DFT results

crystal  symmetry  case  theory  surface energy [J/m²]
Cu4SnP10  R3m  (11-20) surface, ending in half a plane of Cu2P6 over Cu2SnP4  DFT (r2SCAN)  0.87
Sc4Zn2InGa  R-3m  (11-20) surface, ending in Sc4Zn2InGa over Sc4Zn2InGa  DFT (r2SCAN)  1.32
Na2ThF6  P321  (10-11) face, terminated by half a layer of F over F and NaF  DFT (r2SCAN)  0.56
Co6Ge2B  Amm2  (011) face, terminated by Co over Ge  DFT (r2SCAN)  1.51
Nb3CrB7  Cmcm  (113) surface, ending in B over NbCrB4  DFT (r2SCAN)  2.35
2H-CuScO2  P63/mmc  (10-10) surface, ending in CuO2 over 2 Sc  DFT (r2SCAN)  0.92
Sc6PTe3Se2  C2/m  (131) face, terminated by Sc over Sc4PTe3Se2  DFT (r2SCAN)  0.55
LaPdAsO  P4/nmm  (102) face, terminated by PdO over As  DFT (r2SCAN)  0.70